Computed values

LiCl(100) deposited on hexagonal CdSe(10-10), coincidence cell 2
functional: r²SCAN+rVV10
ideal work of separation: 0.304 J/m2
shortest nearest-neighbor distance across the interface: 2.64 angstrom
interfacial dipole energy: -0.666 eV